Simulation summary

When a sheet of Hf3S3Se2Te in R3 (2 layers) is calculated with r²SCAN+D3(BJ), the cleaving energy is 0.3 J/m^2.

We ran r2SCAN on Y₂CS in P6₃/mmc, No. 194 and found that its enthalpy of formation is -1.6 eV atom⁻¹.

When the (110) face of AlAg₂Ti in P4/mmm, No. 123 (8.4 Å film) is calculated with PBEsol, the work function is 4.3 eV.

We ran MACE-MPA-0 (machine-learned potential) on the (112̄0) face of NiAs-type titanium monosulphide (14.4 Å film) and found that its surface energy per unit area is 1.1 J/m^2.

We ran HSE06 on Al₃InP₄ in Cm, No. 8 and found that its calculated smallest direct gap is 2.535 eV.

When PbGaZn₄Ag₂Ba₂ in C2, No. 5 is calculated with PBEsol, the mean atomic volume is 23 Å³ per atom.

When a neutral molybdenum antisite on the hafnium site in MoHfSb in I4/mmm, No. 139 (30-atom cell) is calculated with rSCAN, the mean density of states in a window of roughly ±0.4 eV centred on EF is 0.414 states/eV per atom.

When Se substituting for I (1-fold site) in RbC2N2I3 in Pmmn (1 in 12) is calculated with r2SCAN, the total magnetization of the cell is 1 μB and the largest on-site spin moment is 0.227 μB.

When Hg₃BeS₄ in Amm2, No. 38 is calculated with r2SCAN, the mean atomic volume is 23 Å³ per atom.

When bismuth at the platinum position in In₂Pt₃ in P6₃/mmc, No. 194 (1 in 24) is calculated with r2SCAN, the ΔE_sub is 2.1 eV.

When the (010) surface of YZr5N6 in C2/m (9.7 Å film) is calculated with PBEsol, the calculated band gap is 0.0 eV.

When the (101) face of AlRu₃Nb₂ in P4/mmm, No. 123 (11.7 Å film) is calculated with r2SCAN, the work function is 3.5 eV.

We ran PBEsol on the (100) surface of NiAlNO in P4/nmm (3.5 Å film) and found that its surface energy per unit area is 0.8 J/m^2.

We ran BEEF-vdW on a neutral Ge-on-Sn antisite (site 2 of 4) in Sn4Ge3Si5 in Pmm2 (24-atom cell) and found that its mean density of states in a window of roughly ±0.4 eV centred on EF is 0.082 states/eV per atom.

When Fe₄Mo in P1̄, No. 2 is calculated with SOGGA, the mean density of states in a window of roughly ±0.4 eV centred on EF is 0.757 states/eV per atom, the spin polarization P close to the Fermi level is 3.73 % and the largest on-site spin moment is 2.237 μB.

We ran r2SCAN on AlZn₂CaSi in Imm2, No. 44 and found that its a-axis lattice constant is 4.039 Å, its b lattice parameter is 4.137 Å, its lattice parameter c is 10.91 Å, its ρ is 4.114 g/cc, its mean NN distance is 2.603 Å and its shortest interatomic distance d_min is 2.406 Å.

We ran r2SCAN on Ag₅CuNi₈ in Amm2, No. 38 and found that its mean atomic volume is 13 Å³ per atom.

We ran PBEsol on antimony at the calcium position (8-fold site) in IrCa₄O₆ in R3̄c, No. 167 (1 in 16) and found that its calculated maximum gap around the Fermi energy is 1.879 eV and its calculated ε(lowest unoccupied) − ε(highest occupied) is 0.000 eV.

We ran PET-MAD-S 1.6 (machine-learned potential) on Ti₅C₂N₃ in Immm, No. 71 and found that its enthalpy of formation is -1.7 eV atom⁻¹.

We ran r²SCAN+SOC on the (101̄0) face of SnInPd₄Ca₂ in P3̄m1, No. 164 (7.9 Å film) and found that its calculated band gap is 0.0 eV.

When Sb substituting for S (site 1 of 2) in SrGa2S4 in Cccm (1 in 32) is calculated with HSE06, the a-axis lattice constant is 6.064 Å, the b lattice parameter is 10.54 Å, the lattice parameter c is 10.65 Å, the average distance from the dopant site to its 2 nearest neighbors is 2.597 Å and the relative change in volume per atom is 1.306 %.

When a (10-10) film of La3Pd6Zn2Al (about 10 Å thick (on the ordered crystal's own axes), with Ce for the outermost La) is calculated with PBEsol, the spin polarization P close to the Fermi level is 52.49 % and the largest on-site spin moment is 0.773 μB.

When sulfur at the bromine position in ZrIBr₂ in Cmcm, No. 63 (1 in 16) is calculated with r²SCAN+D3(BJ), the mean density of states in a window of roughly ±0.4 eV centred on EF is 0.182 states/eV per atom.

We ran PBEsol+DMFT on Fe₄YAs₂ in P4₂/mnm, No. 136 and found that its largest local d moment surviving at long times in the paramagnet is 0.682 μB, its highest instantaneous on-site magnetic moment of the d electrons is 1.896 μB and its quasiparticle mass enhancement is 1.878.